{"compound": "MFM capacitor at V = 0 (film: Pca21 ZrO2 (001), both electrodes: IrO2 (100) with O termination)", "system": "8 cation planes thick, rutile IrO2 strained to fit the film, single domain, polarization counted from cubic fluorite, polarity named as it started, at the interface that the polarization points away from", "method": "r²SCAN+rVV10", "remark": "not checked against measurements; the film didn't stay uniform, so its phase and any polarization are only the starting ones; an electrode reconstructed; an interface reacted; the film reconstructed here", "interfacial O–Ir contact density (O in the film, Ir in the electrode) [per nm²]": 8.8, "closest O(film)···Ir(electrode) contact [Å]": 1.95, "mean contact distance d(O_film–Ir_electrode) [Å]": 1.99, "interfacial Zr–O contact density (Zr in the film, O in the electrode) [per nm²]": 11.3, "closest Zr(film)···O(electrode) contact [Å]": 1.99, "mean contact distance d(Zr_film–O_electrode) [Å]": 2.28}
{"compound": "Pca2_1 Hf0.5Zr0.5O2(111) ferroelectric capacitor with Ir(111) electrodes under short-circuit boundary conditions", "system": "8 cation planes thick, ordered alloy, fcc Ir strained to fit the film, abrupt single-domain model, polarization counted from cubic fluorite, at the interface that the polarization points toward", "method": "r²SCAN+rVV10", "remark": "not checked against measurements", "interfacial O–Ir contact density (O in the film, Ir in the electrode) [per nm²]": 6.6, "closest O(film)···Ir(electrode) contact [Å]": 2.03, "mean contact distance d(O_film–Ir_electrode) [Å]": 2.08, "interfacial Zr–Ir contact density (Zr in the film, Ir in the electrode) [per nm²]": 15.5, "closest Zr(film)···Ir(electrode) contact [Å]": 2.88, "mean contact distance d(Zr_film–Ir_electrode) [Å]": 3.31}